Relaxed structures from a DFT study of B on N's site at the perfect screw dislocation in BN (F-43m)

They can include metastable forms and reference structures, such as a clean host or a free molecule. Learned potentials proposed many of the starting structures, and made any amorphous part.

The defect in the dipole's cell (B289N287, charge -1, net moment 1 μB), relaxed in r2SCAN:
576
Lattice="13.5706 -12.5353 1.2763 13.1723 12.5353 -1.2763 0 0 10.2107" pbc="T T T"
N 7.885 5.983 -0.606
B 9.379 6.488 -0.477
N 9.382 8.025 -0.458
N 10.88 3.881 -0.351
N 16.783 6.032 -0.353
B 18.263 6.562 -0.427
N 15.317 3.93 -0.269
B 12.356 4.417 -0.309
B 16.788 4.469 -0.322
N 12.349 5.979 -0.334
B 13.822 6.518 -0.309
N 13.816 8.081 -0.286
B 10.854 8.569 -0.344
B 15.284 8.621 -0.278
N 10.854 10.124 -0.263
N 13.872 1.82 -0.152
B 15.33 2.363 -0.185
N 15.267 10.187 -0.201
B 12.307 10.674 -0.175
N 12.471 -0.293 0.033
N 16.836 -0.242 0.025
B 9.506 0.194 0.012
B 25.135 0.22 0.002
B 2.743 0.283 0.021
B 13.912 0.251 -0.015
B 16.911 -1.814 0.191
N 8.152 -0.385 0.247
B 7.048 0.388 0.243
N 2.709 1.85 0.166
B 4.158 2.397 0.249
N 11.045 -2.4 0.254
N 4.158 3.95 0.339
N 19.906 -2.4 0.443
B 21.529 -0.377 0.446
N 9.573 -4.48 0.457
B 19.926 -3.926 0.5
B 8.084 -1.858 0.483
N 7.13 1.863 0.506
B 21.993 2.37 0.54
N 22.01 3.924 0.527
B 5.636 4.474 0.456
B 7.13 6.531 0.6
B 21.428 -1.956 0.708
B 6.574 -3.895 0.768
N 6.572 -2.332 0.816
B 20.286 0.513 0.796
N 20.461 1.999 0.838
B 8.65 2.33 0.793
N 8.642 3.889 0.764
B 19.004 4.497 0.835
N 10.125 5.963 0.845
N 19.007 6.046 0.807
N 5.086 -4.413 0.868
N 17.528 3.96 0.946
B 10.131 4.407 0.867
B 11.603 6.497 0.92
B 16.04 6.544 0.945
N 11.6 8.055 0.945
B 17.531 2.397 1.033
N 13.103 3.903 1.001
B 14.574 4.442 0.997
N 14.567 6.006 0.968
N 16.033 8.109 0.966
B 13.068 8.595 1.001
B 3.552 -1.807 1.082
N 11.661 1.795 1.082
N 16.073 1.85 1.115
B 13.121 2.336 1.083
N 13.056 10.158 1.079
B 14.51 10.703 1.118
N 25.869 -0.294 1.242
B 22.898 0.241 1.204
N 10.289 -0.32 1.345
N 14.66 -0.266 1.304
N 3.5 -0.235 1.251
N 19.016 -0.199 1.294
B 11.717 0.223 1.268
B 0.554 0.253 1.292
B 4.922 0.323 1.331
B 16.101 0.28 1.257
B 14.703 -1.833 1.433
N 11.877 -10.733 1.473
B 13.321 -10.194 1.473
N 13.248 -2.375 1.471
N 17.678 -2.332 1.543
B 10.298 -1.879 1.528
N 4.907 1.878 1.523
N 13.304 -8.626 1.556
B 14.768 -8.091 1.56
N 14.762 -6.528 1.587
B 11.798 -6.031 1.635
B 16.234 -5.993 1.609
N 11.794 -4.473 1.606
N 16.225 -4.432 1.586
B 13.263 -3.938 1.551
B 17.702 -3.9 1.623
B 19.154 -1.785 1.551
N 22.814 1.825 1.619
B 10.326 -8.113 1.695
N 10.321 -6.553 1.713
N 8.836 -2.416 1.704
B 6.366 2.41 1.706
N 19.209 -6.515 1.755
B 8.828 -3.947 1.777
N 6.388 3.944 1.781
N 20.698 -4.458 1.866
B 21.248 4.46 1.895
N 7.885 5.99 1.946
B 7.327 -5.989 1.958
N 7.329 -4.435 1.962
B 22.195 -3.953 2.04
B 7.886 4.438 1.951
N 22.195 -2.423 2.092
B 19.74 2.448 2.138
N 19.745 3.987 2.078
B 9.376 6.501 2.071
B 18.263 6.563 2.129
N 9.376 8.049 2.091
B 4.336 -3.894 2.202
B 5.787 -1.793 2.249
N 9.429 1.776 2.23
N 10.88 3.883 2.201
B 12.356 4.417 2.244
B 16.788 4.47 2.233
N 12.349 5.98 2.218
N 16.784 6.032 2.202
B 13.822 6.518 2.243
B 10.849 8.582 2.204
N 4.318 -2.324 2.281
B 23.653 -1.87 2.273
N 18.271 1.89 2.317
B 10.897 2.314 2.283
N 15.317 3.93 2.285
N 13.816 8.082 2.267
B 15.284 8.621 2.275
N 10.843 10.137 2.284
N 13.874 1.821 2.402
B 15.331 2.364 2.368
N 15.267 10.187 2.351
B 12.298 10.678 2.373
N 1.305 -0.264 2.527
N 23.659 -0.312 2.451
N 5.698 -0.205 2.531
B 25.086 0.224 2.549
B 13.914 0.252 2.54
B 18.282 0.324 2.488
N 12.472 -0.292 2.587
N 16.854 -0.236 2.582
B 9.507 0.194 2.565
B 2.742 0.284 2.575
N 14.08 -10.712 2.707
B 15.529 -10.168 2.742
B 12.501 -1.858 2.725
B 16.92 -1.807 2.742
N 2.709 1.851 2.719
B 11.095 -10.202 2.832
N 15.517 -8.604 2.825
N 14.01 -4.451 2.838
B 15.48 -3.914 2.83
N 11.046 -2.399 2.808
N 15.459 -2.35 2.752
N 8.152 -0.384 2.8
B 7.049 0.388 2.796
B 4.158 2.398 2.802
N 11.084 -8.632 2.91
B 12.553 -8.109 2.865
B 16.984 -8.066 2.879
N 12.546 -6.546 2.889
N 16.982 -6.508 2.908
B 14.017 -6.013 2.863
B 11.05 -3.954 2.895
N 4.16 3.952 2.891
B 9.573 -6.027 3.037
B 18.462 -5.981 2.982
N 9.574 -4.479 3.011
N 18.457 -4.422 2.96
N 19.942 -2.339 3.002
B 8.084 -1.857 3.036
B 22.023 2.339 3.04
B 5.638 4.476 3.008
B 19.946 -3.898 3.053
N 7.13 1.864 3.058
N 22.009 3.907 3.077
N 8.081 -6.524 3.168
B 7.132 6.536 3.152
B 6.574 -3.895 3.323
B 21.445 -1.854 3.297
N 20.498 1.883 3.341
B 8.65 2.331 3.345
N 8.642 3.891 3.316
N 5.086 -4.413 3.422
N 6.572 -2.332 3.369
B 10.131 4.409 3.417
B 19.008 4.489 3.388
N 10.124 5.968 3.394
N 19.008 6.041 3.364
N 21.521 -0.379 3.494
B 20.41 0.399 3.519
N 17.529 3.957 3.501
B 14.574 4.442 3.55
N 14.567 6.006 3.521
B 11.603 6.5 3.47
B 16.041 6.543 3.499
N 11.599 8.059 3.494
N 16.034 8.108 3.519
B 3.551 -1.807 3.635
N 11.662 1.795 3.635
B 13.122 2.336 3.636
B 17.535 2.397 3.587
N 13.104 3.903 3.554
B 13.067 8.597 3.551
N 13.054 10.16 3.628
N 16.078 1.85 3.67
B 14.509 10.703 3.668
N 25.845 -0.292 3.789
N 3.499 -0.235 3.804
N 19.07 -0.205 3.842
B 11.717 0.222 3.821
B 22.873 0.194 3.784
B 0.542 0.253 3.841
B 16.111 0.281 3.811
N 10.29 -0.32 3.898
N 14.667 -0.265 3.858
B 4.922 0.323 3.884
N 11.864 -10.734 4.025
B 13.317 -10.196 4.025
N 13.25 -2.375 4.024
B 14.708 -1.832 3.986
N 13.302 -8.628 4.108
B 14.768 -8.091 4.112
N 14.763 -6.527 4.14
N 16.23 -4.429 4.139
B 13.264 -3.937 4.104
N 17.69 -2.328 4.098
B 10.298 -1.879 4.081
B 19.161 -1.787 4.118
N 4.907 1.878 4.076
B 10.325 -8.118 4.246
B 11.798 -6.033 4.188
B 16.237 -5.99 4.162
N 11.795 -4.473 4.159
B 17.709 -3.895 4.178
N 22.799 1.778 4.153
N 10.32 -6.557 4.266
N 19.212 -6.509 4.307
B 8.828 -3.948 4.331
N 8.836 -2.417 4.257
B 6.366 2.41 4.259
N 6.388 3.944 4.333
N 20.703 -4.446 4.42
B 21.254 4.44 4.442
B 7.327 -5.992 4.513
N 7.329 -4.437 4.516
B 7.886 4.438 4.502
N 7.886 5.991 4.497
B 22.199 -3.944 4.597
N 19.758 3.95 4.618
B 9.377 6.499 4.621
N 9.379 8.047 4.642
N 22.205 -2.409 4.667
B 19.746 2.406 4.692
B 18.264 6.557 4.682
B 4.337 -3.895 4.756
N 4.318 -2.325 4.833
B 23.664 -1.876 4.84
B 5.787 -1.793 4.802
N 9.428 1.776 4.781
B 10.897 2.313 4.834
N 10.88 3.882 4.752
N 15.319 3.929 4.839
B 12.356 4.417 4.795
B 16.79 4.467 4.787
N 12.349 5.98 4.768
N 16.784 6.029 4.755
B 13.822 6.518 4.795
N 13.816 8.082 4.817
B 10.854 8.578 4.757
B 15.284 8.621 4.826
N 10.852 10.133 4.841
N 18.282 1.876 4.87
B 15.335 2.363 4.923
N 15.267 10.187 4.902
B 12.305 10.676 4.926
N 23.651 -0.321 5.023
N 13.876 1.821 4.955
N 1.301 -0.264 5.076
N 12.474 -0.293 5.139
N 5.698 -0.205 5.083
N 16.871 -0.238 5.133
B 9.506 0.193 5.117
B 25.081 0.222 5.106
B 2.74 0.283 5.125
B 13.917 0.251 5.093
B 18.304 0.318 5.054
N 14.075 -10.713 5.258
B 15.527 -10.169 5.294
N 15.464 -2.35 5.305
B 12.501 -1.858 5.277
B 16.927 -1.808 5.299
B 7.049 0.387 5.348
N 2.708 1.85 5.27
B 11.091 -10.222 5.378
N 15.516 -8.605 5.378
B 12.549 -8.116 5.418
B 16.984 -8.066 5.432
N 12.543 -6.551 5.442
B 14.017 -6.015 5.416
N 14.01 -4.452 5.39
B 11.049 -3.957 5.447
B 15.482 -3.914 5.383
N 11.046 -2.401 5.36
N 8.152 -0.385 5.353
B 4.158 2.397 5.354
N 4.159 3.951 5.443
N 11.076 -8.647 5.462
N 16.982 -6.508 5.461
B 18.464 -5.98 5.535
N 18.46 -4.422 5.514
B 9.571 -6.033 5.589
N 9.573 -4.483 5.564
B 19.95 -3.899 5.612
N 19.949 -2.339 5.568
B 8.083 -1.858 5.589
N 7.13 1.863 5.609
B 22.017 2.324 5.606
N 22.01 3.892 5.63
B 5.637 4.475 5.561
N 8.081 -6.536 5.72
B 7.132 6.531 5.705
B 6.574 -3.897 5.876
N 6.572 -2.333 5.922
B 21.457 -1.861 5.902
N 20.505 1.861 5.905
B 8.65 2.33 5.897
N 8.641 3.888 5.867
B 19.013 4.469 5.941
N 10.126 5.96 5.943
N 19.012 6.029 5.912
N 5.087 -4.415 5.976
B 10.132 4.406 5.967
B 11.605 6.495 6.021
N 11.603 8.053 6.045
B 17.542 2.387 6.148
N 13.103 3.903 6.105
N 17.534 3.949 6.053
B 14.574 4.441 6.102
N 14.566 6.006 6.073
B 16.04 6.543 6.05
N 16.033 8.108 6.071
B 13.07 8.595 6.103
B 3.552 -1.807 6.186
N 21.522 -0.39 6.193
B 20.416 0.389 6.182
N 11.661 1.795 6.186
N 16.083 1.847 6.223
B 13.121 2.336 6.188
N 13.061 10.158 6.179
B 14.513 10.703 6.219
N 25.849 -0.293 6.34
N 10.289 -0.321 6.45
N 14.671 -0.266 6.408
N 3.5 -0.235 6.354
N 19.071 -0.214 6.41
B 11.717 0.222 6.373
B 22.878 0.196 6.381
B 0.546 0.252 6.391
B 4.923 0.323 6.435
B 16.12 0.278 6.367
B 14.708 -1.833 6.539
N 11.86 -10.74 6.576
B 13.315 -10.199 6.577
N 13.25 -2.376 6.575
B 10.297 -1.88 6.633
N 4.906 1.877 6.627
N 13.299 -8.631 6.66
B 14.767 -8.092 6.665
N 14.762 -6.529 6.692
B 11.797 -6.036 6.74
B 16.236 -5.992 6.715
N 11.794 -4.476 6.712
N 16.23 -4.431 6.692
B 13.263 -3.939 6.655
B 17.71 -3.898 6.733
N 17.69 -2.331 6.655
B 19.167 -1.795 6.689
N 22.806 1.77 6.71
B 10.323 -8.127 6.8
N 10.318 -6.564 6.818
N 8.835 -2.419 6.81
B 6.365 2.408 6.811
N 19.212 -6.512 6.859
B 8.827 -3.951 6.883
N 6.387 3.941 6.885
N 20.706 -4.452 6.973
B 21.252 4.433 7
N 7.885 5.981 7.049
B 7.328 -6.001 7.063
N 7.329 -4.442 7.068
B 7.885 4.434 7.054
B 22.208 -3.962 7.154
N 22.22 -2.43 7.228
N 19.76 3.941 7.175
B 9.381 6.484 7.171
B 18.264 6.558 7.23
N 9.387 8.016 7.187
B 4.336 -3.895 7.307
N 9.428 1.775 7.334
B 19.749 2.384 7.284
N 10.88 3.881 7.305
B 12.356 4.417 7.348
B 16.788 4.466 7.338
N 12.349 5.979 7.322
N 16.784 6.029 7.305
B 13.822 6.518 7.348
B 10.859 8.566 7.309
N 4.318 -2.325 7.385
B 23.679 -1.886 7.4
B 5.787 -1.793 7.354
N 18.286 1.866 7.432
B 10.897 2.313 7.387
N 15.317 3.929 7.389
N 13.816 8.081 7.371
B 15.284 8.621 7.379
N 10.864 10.121 7.391
N 13.874 1.82 7.506
B 15.333 2.362 7.474
N 15.268 10.187 7.455
B 12.315 10.673 7.478
N 1.309 -0.264 7.625
N 23.672 -0.324 7.586
N 5.697 -0.206 7.636
B 13.915 0.25 7.644
B 18.319 0.295 7.636
N 12.472 -0.293 7.69
N 16.867 -0.243 7.688
B 9.506 0.193 7.669
B 25.1 0.222 7.662
B 2.744 0.283 7.676
N 14.075 -10.714 7.81
B 15.527 -10.17 7.846
B 12.5 -1.859 7.828
N 2.709 1.849 7.822
B 11.091 -10.224 7.935
N 15.515 -8.607 7.93
N 14.008 -4.454 7.942
B 15.478 -3.917 7.935
N 11.045 -2.401 7.912
N 15.458 -2.353 7.856
B 16.921 -1.814 7.853
N 8.152 -0.386 7.905
B 7.048 0.387 7.901
B 4.157 2.396 7.906
N 11.075 -8.65 8.016
B 12.548 -8.118 7.971
B 16.982 -8.068 7.984
N 12.542 -6.553 7.994
N 16.981 -6.511 8.013
B 14.015 -6.017 7.968
B 11.048 -3.958 7.999
N 4.157 3.948 7.996
B 9.571 -6.036 8.142
B 18.462 -5.984 8.088
N 9.572 -4.485 8.116
N 18.458 -4.427 8.067
N 19.954 -2.344 8.122
B 8.083 -1.859 8.141
B 5.635 4.471 8.113
B 19.952 -3.907 8.167
N 7.13 1.862 8.163
B 22 2.324 8.194
N 22.009 3.896 8.189
N 8.081 -6.54 8.271
B 7.128 6.522 8.256
B 6.574 -3.897 8.426
B 8.649 2.329 8.45
N 8.641 3.887 8.421
N 5.086 -4.415 8.525
N 6.572 -2.334 8.473
B 21.493 -1.898 8.474
N 20.506 1.859 8.509
B 10.131 4.405 8.523
B 19.006 4.488 8.486
N 10.125 5.959 8.501
N 19.008 6.04 8.458
N 17.528 3.955 8.601
N 14.566 6.006 8.625
B 11.604 6.494 8.576
B 16.04 6.543 8.602
N 11.602 8.051 8.601
N 16.033 8.108 8.624
B 3.552 -1.807 8.739
N 11.661 1.795 8.739
B 13.121 2.336 8.74
B 17.534 2.39 8.698
N 13.103 3.902 8.658
B 14.573 4.441 8.654
B 13.069 8.594 8.658
N 13.06 10.157 8.736
N 16.075 1.848 8.772
B 14.513 10.703 8.775
N 21.605 -0.441 8.926
N 25.877 -0.295 8.886
N 3.5 -0.235 8.907
B 11.716 0.222 8.925
B 22.947 0.191 8.941
B 0.558 0.252 8.94
B 16.106 0.277 8.915
N 10.289 -0.321 9.002
N 14.661 -0.267 8.958
N 19.035 -0.249 8.97
B 4.922 0.323 8.988
N 11.868 -10.74 9.129
B 13.319 -10.199 9.13
N 13.247 -2.377 9.128
B 14.703 -1.835 9.09
B 20.419 0.377 9.129
N 13.3 -8.631 9.213
B 14.766 -8.093 9.217
N 14.76 -6.531 9.244
N 16.223 -4.436 9.243
B 13.262 -3.94 9.208
N 17.673 -2.345 9.203
B 10.297 -1.88 9.185
B 19.144 -1.818 9.239
N 4.906 1.877 9.181
B 11.796 -6.036 9.293
B 16.232 -5.996 9.267
N 11.793 -4.476 9.264
B 17.699 -3.908 9.284
N 22.825 1.779 9.269
B 10.322 -8.127 9.355
N 10.318 -6.562 9.371
N 19.207 -6.52 9.411
B 8.827 -3.949 9.434
N 8.835 -2.418 9.362
B 6.365 2.409 9.364
N 6.387 3.941 9.439
N 20.699 -4.473 9.522
B 21.249 4.456 9.549
B 7.327 -5.994 9.613
N 7.329 -4.438 9.619
B 7.885 4.435 9.609
B 22.215 -4.005 9.696
N 22.232 -2.52 9.748
N 19.745 3.989 9.717
B 19.735 2.462 9.809
B 4.336 -3.895 9.859
N 4.318 -2.324 9.938
B 23.69 -1.903 9.946
B 5.787 -1.793 9.907
N 9.428 1.776 9.887
B 10.897 2.314 9.94
N 18.266 1.884 9.973
N 23.758 -0.329 10.113
N 1.309 -0.264 10.182
N 5.698 -0.205 10.189
B 18.27 0.296 10.168
N 14.081 -10.713 10.362
B 15.528 -10.17 10.399
N 15.453 -2.354 10.409
B 12.5 -1.858 10.381
B 11.099 -10.217 10.491
N 15.515 -8.607 10.483
B 12.55 -8.114 10.524
B 16.981 -8.069 10.537
N 12.543 -6.55 10.547
B 14.015 -6.016 10.521
N 14.007 -4.454 10.495
B 15.476 -3.917 10.487
N 11.079 -8.643 10.57
N 16.977 -6.516 10.566
B 18.455 -5.991 10.64
N 18.443 -4.444 10.617
B 11.049 -3.955 10.552
B 9.572 -6.029 10.694
N 8.081 -6.526 10.823
